Within DD-RSH-CAM, Zr(Si) in sinoite (disilicon dinitride oxide) is found to have a distance from the Zr atom to its nearest neighbour, O (charge -2) of 1.92 Å, a displacement of the Zr atom from the lattice site (charge -2) of 0.55 Å, a distance from the Zr atom to its nearest neighbour, O (charge -3) of 2.02 Å and a displacement of the Zr atom from the lattice site (charge -3) of 0.49 Å. Within DFT-HSE06, Zr(Mg) in rock salt magnesium oxide is found to have a distance from the Zr atom to its nearest neighbour, O (charge +2) of 2.08 Å, a displacement of the Zr atom from the lattice site (charge +2) of 0.00 Å, a distance from the Zr atom to its nearest neighbour, O (charge +1) of 2.10 Å, a displacement of the Zr atom from the lattice site (charge +1) of 0.00 Å, a distance from the Zr atom to its nearest neighbour, O (charge 0) of 2.21 Å and a displacement of the Zr atom from the lattice site (charge 0) of 0.00 Å. Within DD-RSH-CAM, Zr(Al) in α-alumina (R-3c, #167) is found to have a distance from the Zr atom to its nearest neighbour, O (charge -2) of 2.10 Å, a displacement of the Zr atom from the lattice site (charge -2) of 0.19 Å, a distance from the Zr atom to its nearest neighbour, O (charge -3) of 2.11 Å and a displacement of the Zr atom from the lattice site (charge -3) of 0.27 Å. Within DFT-r2SCAN, Zr(Y) in rhombohedral yttrium oxyfluoride (remark: this charge state isn't settled) is found to have a distance from the Zr atom to its nearest neighbour, O (charge -1) of 2.09 Å, a displacement of the Zr atom from the lattice site (charge -1) of 0.31 Å, a distance from the Zr atom to its nearest neighbour, O (charge -3) of 2.09 Å and a displacement of the Zr atom from the lattice site (charge -3) of 0.32 Å. Within DD-RSH-CAM, Zr(In) in indium gallium zinc oxide (ZnInGaO4) (R3m, #160) is found to have a distance from the Zr atom to its nearest neighbour, O (charge +1) of 2.09 Å and a displacement of the Zr atom from the lattice site (charge +1) of 0.21 Å. Within DD-RSH-CAM, Zr(Hf) in monoclinic hafnium oxide (P2_1/c, #14) (remark: this charge state isn't settled) is found to have a distance from the Zr atom to its nearest neighbour, O (charge -2) of 2.08 Å and a displacement of the Zr atom from the lattice site (charge -2) of 0.19 Å. Within DD-RSH-CAM, Zr(Ta) in B-tantalum pentoxide is found to have a distance from the Zr atom to its nearest neighbour, O (charge +1) of 1.94 Å, a displacement of the Zr atom from the lattice site (charge +1) of 0.26 Å, a distance from the Zr atom to its nearest neighbour, O (charge 0) of 1.96 Å, a displacement of the Zr atom from the lattice site (charge 0) of 0.21 Å, a distance from the Zr atom to its nearest neighbour, O (charge -1) of 1.93 Å and a displacement of the Zr atom from the lattice site (charge -1) of 0.03 Å. Within DFT-HSE06, Zr(Be) in alpha-beryllium oxide is found to have a distance from the Zr atom to its nearest neighbour, O (charge +2) of 1.91 Å, a displacement of the Zr atom from the lattice site (charge +2) of 0.13 Å, a distance from the Zr atom to its nearest neighbour, O (charge +1) of 1.94 Å, a displacement of the Zr atom from the lattice site (charge +1) of 0.23 Å, a distance from the Zr atom to its nearest neighbour, O (charge 0) of 2.03 Å and a displacement of the Zr atom from the lattice site (charge 0) of 0.28 Å. Within DFT-HSE06, Zr on Sc's site in cubic Sc2O3 (Ia-3) (on the 8a site with 6 O neighbours at a mean 2.12 Å) is found to have a distance from the Zr atom to its nearest neighbour, O (charge +1) of 2.09 Å, a displacement of the Zr atom from the lattice site (charge +1) of 0.00 Å, a distance from the Zr atom to its nearest neighbour, O (charge 0) of 2.12 Å, a displacement of the Zr atom from the lattice site (charge 0) of 0.16 Å, a distance from the Zr atom to its nearest neighbour, O (charge -1) of 2.09 Å and a displacement of the Zr atom from the lattice site (charge -1) of 0.28 Å. Zr(Ti) in tetragonal perovskite lead titanate was studied in DD-RSH-CAM, where its distance from the Zr atom to its nearest neighbour, O (charge 0) equals 1.91 Å and its displacement of the Zr atom from the lattice site (charge 0) equals 0.00 Å. Within DFT-HSE06, Zr(La) in hexagonal lanthanum oxide (P-3m1, #164) (remark: this charge state isn't settled) is found to have a distance from the Zr atom to its nearest neighbour, O (charge +1) of 2.04 Å, a displacement of the Zr atom from the lattice site (charge +1) of 0.24 Å, a distance from the Zr atom to its nearest neighbour, O (charge -1) of 2.06 Å and a displacement of the Zr atom from the lattice site (charge -1) of 0.51 Å. Within DFT-r2SCAN, Zr(Cu) in cuprite (cuprous oxide) is found to have a distance from the Zr atom to its nearest neighbour, O (charge +3) of 2.01 Å, a displacement of the Zr atom from the lattice site (charge +3) of 1.25 Å, a distance from the Zr atom to its nearest neighbour, O (charge +1) of 2.01 Å and a displacement of the Zr atom from the lattice site (charge +1) of 1.65 Å. Zr(Dy) in cubic dysprosium oxide (Wyckoff 8a site, 6-fold coordinated by O, mean neighbour distance 2.28 Å) was studied in DFT-r2SCAN, where its distance from the Zr atom to its nearest neighbour, O (charge 0) equals 2.22 Å and its displacement of the Zr atom from the lattice site (charge 0) equals 0.01 Å.